DFT results

According to HSE06 on r²SCAN geometries, an O atom (bonded to 2 In and 1 Ga; 1.62 Å from the defect) at interstitial H (charge -1; as a hydroxyl; nearest metals Ga at 2.5 Å, Ga at 2.6 Å, Ga at 2.6 Å, In at 2.9 Å and In at 2.9 Å) in amorphous In-Ga-Zn oxide (In:Ga:Zn = 2:3:1) (remark: such values missed their lab check; a learned potential made the glass; it may ionize in a larger cell; metals trap two of the electrons, and in HSE06 such forms are almost never as stable as charge +1) has a ¹⁷O quadrupole coupling constant (C_Q) of 3.90 MHz.
At the LAK on r²SCAN geometries level, an O atom (bonded to 4 Zn; 3.92 Å from the defect) at an O vacancy (charge 0; the missing O was bonded to 2 Ga and 1 Zn; nearest metals Ga at 1.6 Å, Ga at 1.6 Å, Zn at 2.9 Å, Zn at 3.4 Å and Zn at 3.4 Å) in a-GaZnO (Ga:Zn = 1:2) (remark: such values missed their lab check; a learned potential made the glass; includes a lasting rearrangement of the glass) shows a ¹⁷O quadrupole coupling constant (C_Q) of 4.19 MHz.
According to HSE06 on r²SCAN geometries, an O atom (bonded to 3 In and 1 Zn; 2.88 Å from the defect) at interstitial H (charge +1; as a hydroxyl; nearest metals In at 2.5 Å, In at 2.6 Å, In at 2.7 Å, In at 2.7 Å and In at 3.0 Å) in amorphous In-Ga-Zn oxide (In:Ga:Zn = 5:1:3) (remark: such values missed their lab check; a learned potential made the glass) has a ¹⁷O quadrupole coupling constant (C_Q) of -2.72 MHz.
At the DFT (r2SCAN) level, an O atom (bonded to 2 In and 2 Zn; 3.90 Å from the defect) at interstitial H (charge -1; as H on metal; nearest metals In at 1.8 Å, In at 2.5 Å, In at 2.9 Å, In at 3.2 Å and Zn at 3.3 Å) in amorphous In-Ga-Zn oxide (In:Ga:Zn = 2:1:3) (remark: such values missed their lab check; a learned potential made the glass; usually not the lowest form at this charge; the sign means little, as η is near 1) shows a ¹⁷O quadrupole coupling constant (C_Q) of 2.63 MHz and a η (EFG) of 0.95.
According to DFT (r2SCAN), an O atom (bonded to 1 In, 1 Ga and 2 Zn; 3.84 Å from the defect) at interstitial H (charge +1; as a hydroxyl; nearest metals Zn at 2.5 Å, In at 2.6 Å, Ga at 2.6 Å, In at 3.3 Å and Ga at 3.4 Å) in amorphous In-Ga-Zn oxide (In:Ga:Zn = 4:2:3) (remark: such values missed their lab check; a learned potential made the glass; includes a lasting rearrangement of the glass) has a ¹⁷O quadrupole coupling constant (C_Q) of 1.25 MHz and a η (EFG) of 0.65.
At the DFT (r2SCAN) level, an O atom (bonded to 1 In, 1 Ga and 1 Zn at 1.83 to 2.12 Å) in amorphous InGaZnO4 (defect-free, quenched sample 1) (remark: such values missed their lab check; a learned potential made the glass) shows a ¹⁷O quadrupole coupling constant (C_Q) of 5.01 MHz and a η (EFG) of 0.31.
According to LAK on r²SCAN geometries, an O atom (bonded to 3 In and 1 Ga; 3.17 Å from the defect) at an O vacancy holding one H (charge +1; as H on metal; the missing O was bonded to 2 In and 1 Zn; nearest metals In at 1.8 Å, Zn at 1.9 Å, In at 2.1 Å, In at 3.3 Å and Zn at 3.4 Å) in amorphous phase of In-Ga-Zn-O with 3:1:1 cation stoichiometry (remark: such values missed their lab check; a learned potential made the glass; includes a lasting rearrangement of the glass; the sign means little, as η is near 1) has a ¹⁷O quadrupole coupling constant (C_Q) of -0.74 MHz.
At the HSE06 on r²SCAN geometries level, an O atom (bonded to 1 In and 3 Zn; 3.59 Å from the defect) at an O vacancy holding two H (charge +2; as one H on metal and a hydroxyl; the missing O was bonded to 1 In and 3 Zn; nearest metals Zn at 1.9 Å, Zn at 2.0 Å, Zn at 2.4 Å, In at 2.6 Å and Ga at 3.1 Å) in amorphous In-Ga-Zn oxide (In:Ga:Zn = 1:1:4) (remark: such values missed their lab check; a learned potential made the glass) shows a ¹⁷O quadrupole coupling constant (C_Q) of -2.13 MHz.
According to HSE06 on r²SCAN geometries, an O atom (bonded to 2 Ga and 1 Zn; 3.78 Å from the defect) at interstitial H (charge -1; as a hydroxyl; nearest metals Zn at 2.4 Å, Zn at 2.5 Å, In at 2.6 Å, In at 2.8 Å and In at 3.0 Å) in amorphous phase of In-Ga-Zn-O with 2:1:1 cation stoichiometry (remark: such values missed their lab check; a learned potential made the glass; metals trap two of the electrons, and in HSE06 such forms are almost never as stable as charge +1) has a ¹⁷O quadrupole coupling constant (C_Q) of 4.07 MHz.
At the r²SCAN with semicore states level, an O atom (bonded to 2 In, 1 Ga and 1 Zn at 1.82 to 2.40 Å) in amorphous phase of In-Ga-Zn-O with 2:1:2 cation stoichiometry (defect-free, melt-quenched sample 1) (remark: such values missed their lab check; a learned potential made the glass) shows a ¹⁷O quadrupole coupling constant (C_Q) of 3.35 MHz.
At the HSE06 on r²SCAN geometries level, an O atom (bonded to 4 In; to 3 In without the defect; 2.35 Å from the defect) at interstitial H (charge -1; as H on metal; nearest metals In at 1.9 Å, In at 1.9 Å, In at 2.1 Å, In at 3.0 Å and In at 3.2 Å) in a-InZnO (In:Zn = 5:1) (remark: such values missed their lab check; a learned potential made the glass; usually not the lowest form at this charge) shows a ¹⁷O quadrupole coupling constant (C_Q) of 1.06 MHz.
According to DFT (r2SCAN), an O atom (bonded to 3 Ga; 2.65 Å from the defect) at an O vacancy holding one H (charge -1; as H on metal; the missing O was bonded to 3 Ga; nearest metals Ga at 1.9 Å, Ga at 1.9 Å, Ga at 2.3 Å, Zn at 3.2 Å and Ga at 3.3 Å) in a-GaZnO (Ga:Zn = 2:1) (remark: such values missed their lab check; a learned potential made the glass; metals trap two of the electrons, and in HSE06 such forms are almost never as stable as charge +1) has a ¹⁷O quadrupole coupling constant (C_Q) of 6.05 MHz and a η (EFG) of 0.13.
According to HSE06 on r²SCAN geometries, an O atom (bonded to 2 In and 2 Zn; to 1 In and 2 Zn without the defect; 3.28 Å from the defect) at an O vacancy (charge +2; the missing O was bonded to 1 In, 1 Ga and 2 Zn; nearest metals Zn at 1.8 Å, In at 2.3 Å, Zn at 2.5 Å, Zn at 3.0 Å and Ga at 3.1 Å) in amorphous phase of In-Ga-Zn-O with 1:1:2 cation stoichiometry (remark: such values missed their lab check; a learned potential made the glass; includes a lasting rearrangement of the glass) has a ¹⁷O quadrupole coupling constant (C_Q) of 2.04 MHz.
At the LAK on r²SCAN geometries level, an O atom (bonded to 1 In and 2 Ga at 1.85 to 2.17 Å) in amorphous In-Ga-Zn oxide (In:Ga:Zn = 5:1:6) (defect-free, quenched sample 2) (remark: such values missed their lab check; a learned potential made the glass) shows a ¹⁷O quadrupole coupling constant (C_Q) of 3.31 MHz.
At the DFT (r2SCAN) level, an O atom (bonded to 2 In and 1 Ga; 3.60 Å from the defect) at interstitial H (charge +1; as a hydroxyl; nearest metals Zn at 2.5 Å, In at 2.5 Å, Zn at 2.7 Å, In at 2.8 Å and Ga at 3.5 Å) in amorphous phase of In-Ga-Zn-O with 3:1:2 cation stoichiometry (remark: such values missed their lab check; a learned potential made the glass; includes a lasting rearrangement of the glass) shows a ¹⁷O quadrupole coupling constant (C_Q) of 5.23 MHz and a η (EFG) of 0.06.
At the HSE06 on r²SCAN geometries level, an O atom (bonded to 1 In and 2 Ga at 1.81 to 2.24 Å) in a-InGaO (In:Ga = 3:1) (defect-free, melt-quenched sample 2) (remark: such values missed their lab check; a learned potential made the glass) shows a ¹⁷O quadrupole coupling constant (C_Q) of 5.86 MHz.
According to DFT (r2SCAN), an O atom (bonded to 2 In, 1 Ga and 1 Zn at 1.89 to 2.41 Å) in amorphous phase of In-Ga-Zn-O with 3:2:1 cation stoichiometry (defect-free, melt-quenched sample 2) (remark: such values missed their lab check; a learned potential made the glass) has a ¹⁷O quadrupole coupling constant (C_Q) of -3.70 MHz and a η (EFG) of 0.48.
According to DFT (r2SCAN), an O atom (bonded to 4 In; to 3 In without the defect; 3.79 Å from the defect) at interstitial H (charge -1; as a hydroxyl; nearest metals In at 2.6 Å, In at 2.7 Å, In at 2.8 Å, In at 2.9 Å and In at 2.9 Å) in a-In₂O₃ (remark: such values missed their lab check; a learned potential made the glass; it may ionize in a larger cell; metals trap two of the electrons, and in HSE06 such forms are almost never as stable as charge +1; includes a lasting rearrangement of the glass) has a ¹⁷O quadrupole coupling constant (C_Q) of -1.48 MHz and a η (EFG) of 0.70.
At the DFT (r2SCAN) level, an O atom (bonded to 1 Ga and 2 Zn; to 2 Ga and 1 Zn without the defect; 2.34 Å from the defect) at interstitial H (charge -1; as a hydroxyl; nearest metals Ga at 2.4 Å, Ga at 2.4 Å, Zn at 2.9 Å, Ga at 2.9 Å and Ga at 3.3 Å) in a-GaZnO (Ga:Zn = 5:1) (remark: such values missed their lab check; a learned potential made the glass; metals trap two of the electrons, and in HSE06 such forms are almost never as stable as charge +1) shows a ¹⁷O quadrupole coupling constant (C_Q) of 4.91 MHz and a η (EFG) of 0.11.
At the HSE06 on r²SCAN geometries level, an O atom (bonded to 1 Ga and 3 Zn; 3.46 Å from the defect) at an O vacancy holding one H (charge -1; as H on metal; the missing O was bonded to 1 Ga and 3 Zn; nearest metals Ga at 1.5 Å, Zn at 1.7 Å, Zn at 1.8 Å, Zn at 2.0 Å and Ga at 3.3 Å) in a-GaZnO (Ga:Zn = 1:1) (remark: such values missed their lab check; a learned potential made the glass; metals trap two of the electrons, and in HSE06 such forms are almost never as stable as charge +1) shows a ¹⁷O quadrupole coupling constant (C_Q) of -3.15 MHz.
At the DFT (r2SCAN) level, an O atom (bonded to 4 In; 3.74 Å from the defect) at an O vacancy (charge 0; the missing O was bonded to 3 In; nearest metals In at 1.4 Å, In at 2.1 Å, In at 2.4 Å, In at 3.3 Å and In at 3.3 Å) in a-InZnO (In:Zn = 2:1) (remark: such values missed their lab check; a learned potential made the glass) shows a ¹⁷O quadrupole coupling constant (C_Q) of -2.00 MHz and a η (EFG) of 0.66.
According to DFT (r2SCAN), an O atom (bonded to 3 Ga at 1.84 to 1.90 Å) in a-Ga₂O₃ (defect-free, melt-quenched sample 4) (remark: such values missed their lab check; a learned potential made the glass) has a ¹⁷O quadrupole coupling constant (C_Q) of 6.15 MHz and a η (EFG) of 0.18.
According to LAK on r²SCAN geometries, an O atom (bonded to 1 In, 1 Ga and 2 Zn; 3.09 Å from the defect) at an O vacancy (charge 0; the missing O was bonded to 1 Ga and 3 Zn; nearest metals Zn at 1.5 Å, Zn at 1.6 Å, Zn at 1.9 Å, Ga at 2.6 Å and Zn at 3.1 Å) in amorphous phase of In-Ga-Zn-O with 1:3:6 cation stoichiometry (remark: such values missed their lab check; a learned potential made the glass; includes a lasting rearrangement of the glass) has a ¹⁷O quadrupole coupling constant (C_Q) of -1.64 MHz.
At the HSE06 on r²SCAN geometries level, an O atom (bonded to 4 In at 2.15 to 2.33 Å) in amorphous phase of In-Ga-Zn-O with 10:1:1 cation stoichiometry (defect-free, melt-quenched sample 4) (remark: such values missed their lab check; a learned potential made the glass) shows a ¹⁷O quadrupole coupling constant (C_Q) of -2.26 MHz.
At the LAK on r²SCAN geometries level, an O atom (bonded to 2 In and 2 Zn; to 3 In and 1 Zn without the defect; 2.25 Å from the defect) at an O vacancy holding two H (charge 0; as two H on metals; the missing O was bonded to 2 In and 1 Zn; nearest metals Zn at 1.9 Å, In at 2.0 Å, In at 2.1 Å, In at 3.1 Å and In at 3.4 Å) in a-InZnO (In:Zn = 1:1) (remark: such values missed their lab check; a learned potential made the glass; includes a lasting rearrangement of the glass) shows a ¹⁷O quadrupole coupling constant (C_Q) of 2.56 MHz.
According to LAK on r²SCAN geometries, an O atom (bonded to 3 In; to 3 In and 1 Ga without the defect; 2.80 Å from the defect) at an O vacancy (charge 0; the missing O was bonded to 1 In and 2 Ga; nearest metals Ga at 1.4 Å, In at 1.9 Å, Ga at 2.0 Å, In at 3.5 Å and In at 3.6 Å) in amorphous phase of In-Ga-Zn-O with 4:1:1 cation stoichiometry (remark: such values missed their lab check; a learned potential made the glass) has a ¹⁷O quadrupole coupling constant (C_Q) of 2.79 MHz.